Calculated properties

| Formula | Symmetry | System | Method | Result |
|---|---|---|---|---|
| triclinic P4O7S | P-1, no. 2 | - | DFT (r2SCAN) | shear modulus 4 GPa; Young's modulus 10 GPa |
| monoclinic Ag2ZnSnTeS3 | Cm, no. 8 | - | G0W0 from r²SCAN (with r²SCAN's spin-orbit coupling added) | theoretical least direct gap by G0W0 with spin-orbit coupling 0.97 eV; theoretical excess of the least direct gap over the band gap by G0W0 with spin-orbit coupling 0.00 eV |
| hexagonal YPt2B | P6_222, no. 180 | (11-22)-oriented surface | DFT (r2SCAN) | surface energy 1.81 J/m2 |
| monoclinic FeCo6Zn3 | P2_1/m, no. 11 | (1 0 0)-oriented surface | RPBE | adsorption energy of whole CO2 in RPBE -0.78 eV |
| monoclinic Rb2Cr2O7 | C2/c, no. 15 | - | DFT (r2SCAN) | bulk modulus 20 GPa |
| K2NaInP2 | Ibam | - | DFT (r2SCAN) | bulk modulus 26 GPa |
| tetragonal La8Hf15Ir16Au | P-4m2, no. 115 | - | DFT (r2SCAN) | net magnetic moment 0.00 μB/atom |
| rhombohedral Bi6MoO12 | R-3, no. 148 | (10-10)-oriented surface | DFT (r2SCAN) | surface energy 0.29 J/m2 |